Relaxed structures from a DFT study of the gas-phase protolysis Ni(EtCp)2 + HI → Ni(EtCp)I + EtCpH; EtCpH: 1-ethylcyclopentadiene

They can include metastable forms and fragments. Learned potentials proposed many of the starting structures.

The products' complex (14 C, 19 H, 1 I and 1 Ni atoms, triplet), relaxed in ωB97X-D3(BJ):
35
pbc="F F F"
Ni 0.204 -0.225 -1.448
C -2.86 1.181 -3.14
H -2.713 0.098 -3.002
H -3.453 1.563 -2.294
H -3.455 1.328 -4.054
C -1.514 1.895 -3.253
H -0.976 1.531 -4.143
H -1.677 2.977 -3.405
C -0.619 1.714 -2.057
C 0.803 1.779 -2.066
H 1.417 1.934 -2.953
C 1.281 1.53 -0.746
H 2.325 1.497 -0.435
C 0.153 1.327 0.093
H 0.186 1.104 1.158
C -1.016 1.414 -0.715
H -2.041 1.284 -0.37
C 2.058 -0.465 4.063
H 2.534 0.305 3.435
H 2.014 -0.081 5.093
H 2.71 -1.352 4.06
C 0.662 -0.805 3.549
H 0.013 0.088 3.602
H 0.184 -1.546 4.215
C 0.628 -1.335 2.144
C 1.66 -1.551 1.297
H 2.718 -1.385 1.509
C 1.143 -2.045 0.01
H 1.756 -2.378 -0.832
C -0.219 -2.109 0.066
H -0.87 -2.545 -0.695
C -0.661 -1.695 1.445
H -1.16 -2.542 1.953
I 0.175 -1.624 -3.525
H -1.388 -0.865 1.442
